* interstitial O near the interface of amorphous HfO2 on amorphous InGaZn4O7, 4.3 Å into the amorphous HfO2 from interface 1, bonded to 2 Hf + 1 O at charge +2, bonded to 3 Hf at charge -2: HISS (remark: one site in one model; a metastable level in HSE06; the glass itself may hold the carrier; not converged with the cell's size; the same calculation in HSE06 missed its lab check) transition level above valence band of amorphous InGaZn4O7 (0/-1) 3.07 eV
* missing O atom with H added, near the boundary of amorphous Al2O3 on amorphous InGaZn4O7, 1.0 Å into the amorphous InGaZn4O7 from interface 1: HISS (remark: one site in one model; the glass itself may hold the carrier; the passivant doesn't stay bonded at the defect; includes a wider rearrangement of the stack; its depth differs with its charge; the same calculation in HSE06 missed its lab check) transition level above valence band of amorphous InGaZn4O7 (+3/+1) 2.75 eV